DFT results

DFT-PBEsol gives the (100) facet of ordered ZnS0.2Te0.8 in Imm2 (6.3 Å film) a surface energy of 0.36 J/m².
DFT-HSE06 predicts that the (110) surface of Mn2Ta2O7 in C2/m (10.5 Å film) (remark: not the ground state) has a surface energy of 0.69 J/m².
r²SCAN+rVV10 gives a neutral missing Ir atom (VIr) (site 2 of 3) in Sc3Ir2Co in P-3m1 (36-atom cell, from the pure elements) (remark: doubtful: it includes the strain energy of another functional's geometry) a formation energy of 2.56 eV.
DFT-PBEsol predicts that the (010) facet of LaCrOSe2 in C2/m (7.7 Å film) has a net magnetic moment of 0.70 μB per atom.
DFT-r2SCAN gives a neutral Ti-on-Ta antisite in Ti2TaRuAl4 in Pmm2 (32-atom cell, from the pure elements) a formation energy of -0.47 eV.
r²SCAN+rVV10 gives the (110) facet of CsMoO3 in P21/m (8.0 Å film) a net magnetic moment of 0.20 μB per atom.
r²SCAN+SOC gives the (001) facet of Au3Cu2 in C2/m (4.5 Å film) (remark: doubtful: the k-mesh, or the interpolation on it, may be too coarse) a work function of 4.71 eV.
DFT-HSE06 predicts that a Sb substitutional on Cu (SbCu) in chalcopyrite CuInTe2 (1 in 8) (remark: doubtful) has a net spin moment of the cell of 0.000 μB.
r²SCAN+SOC gives the (11-20) facet of Ti4InSnC2 in P-6m2 (6.2 Å film) (remark: doubtful: it includes the strain energy of another functional's geometry) a surface energy of 2.23 J/m².
HLE17 predicts that the (001) facet of BaAg2GeS4 in I222 (4.0 Å film) has an ionization potential of 6.85 eV.
DD-r²SCANH predicts that As substituting for S (site 2 of 2) in SrCa5S6 in C2/m (1 in 24) has a calculated gap between filled and empty levels of 1.972 eV, a net spin moment of the cell of 1 μB and a largest spin moment on one atom of 0.577 μB.
DFT-PBEsol predicts that the (11-20) facet of IrCo3Ni in R3m (5.1 Å film) has a density of states within about 0.2 eV of the Fermi level of 1.360 states/eV per atom, a spin polarisation near the Fermi level of -40.96 % and a largest spin moment on one atom of 1.924 μB.
DFT-PBEsol gives the (101) facet of VCr4Al in P4/mmm (8.2 Å film) a net magnetic moment of 0.00 μB per atom.
rev-vdW-DF2 predicts that a neutral In antisite on the Ga site (InGa) (next to 4 N) in In3Ga3N4As2 in Cm (36-atom cell) has a density of states within about 0.4 eV of the Fermi level of 0.082 states/eV per atom.
DFT-PBEsol predicts that the (110) facet of RhAuGa3 in C2/m (13.1 Å film) (remark: doubtful: the cells may differ in a second way, such as a distortion that only some of them made, so their differences needn't come from the stated change) has a surface energy of 0.86 J/m².
HSE12s predicts that the (110) surface of YScRhPt in P4mm (7.0 Å film) (remark: doubtful) has a density of states within about 0.2 eV of the Fermi level of 0.575 states/eV per atom.
MACE-MPA-0 (machine-learned potential) gives MgCdZn2Se3S in Cm a bulk modulus of 50 GPa.
HISS predicts that the (110) facet of V9Mo2 in C2/m (7.9 Å film) (remark: doubtful: it includes the strain energy of another functional's geometry) has a surface energy of 2.92 J/m².
DFT-HSE06 predicts that MgNiF5 in C2/c (remark: not the ground state; doubtful) has a calculated widest gap near the Fermi level of 2.634 eV.
HISS gives MgAc2O4 in I4/mmm a calculated widest gap near the Fermi level of 4.513 eV and a calculated gap between filled and empty levels of 4.513 eV.
DFT-r2SCAN gives Au substituting for Zn in Y2Pd4ZnSi3 in P-4m2 (1 in 4) a density of states within about 0.4 eV of the Fermi level of 0.515 states/eV per atom.
DFT-HSE06 gives beta-Po a density of states within about 0.2 eV of the Fermi level of 0.440 states/eV per atom and a mean Fermi velocity of 20.33 10⁵ m/s.
DFT-PBEsol gives a neutral N interstitial in Ca3AsP2 in P-62m (36-atom cell, from the pure elements) a formation energy of 0.22 eV.
rev-vdW-DF2 gives ZnSnS3 in R-3 a hole mass (harmonic mean over directions) of 0.523 m_e.